Computed values

Within PBEsol, the (10-10) face of Mn2Ge in No. 194 (t_film = 10.7 Å) is found to have a surface energy per unit area of 2.0 J m⁻².
Within r2SCAN, the (001) surface of Ta2Cr in I4/mmm (14.5 Å film) is found to have a surface energy per unit area of 2.7 J m⁻².
The (11-20) face of PdCu2Sn2 in No. 187 (t_film = 6.6 Å) was studied in r2SCAN, where its surface energy per unit area equals 0.8 J m⁻².
Within PBEsol, the (001) face of ZrPdIn2 in No. 63 (t_film = 3.5 Å) is found to have a surface energy per unit area of 1.6 J m⁻².
The (11-20) surface of Cd3Hg2SeTe4 in R3m (4.5 Å film) was studied in r2SCAN+D3(BJ)-ATM, where its surface energy per unit area equals 0.3 J m⁻².
Within PBEsol, the (110) face of IrRhAl2 in No. 225 (t_film = 4.2 Å) is found to have a surface energy per unit area of 2.3 J m⁻².
Within BEEF-vdW, the (10-11) surface of Co2AgSn4 in R-3m (10.7 Å film) (remark: doubtful: it includes the strain energy of another functional's geometry) is found to have a surface energy per unit area of 0.9 J m⁻².
Within r2SCAN, the (11-20) face of Li4ZnN2 in No. 166 (t_film = 9.0 Å) is found to have a surface energy per unit area of 0.9 J m⁻².